First-principles data

Mg2CdZnO4 (P3m1); MACE-MPA-0+D3(BJ) (machine-learned potential); formation energy per atom: -2.08 eV atom⁻¹
BaAg2TiSe4 (I222); DFT-LDA (remark: doubtful: it includes the strain energy of another functional's geometry); formation energy per atom: -0.95 eV atom⁻¹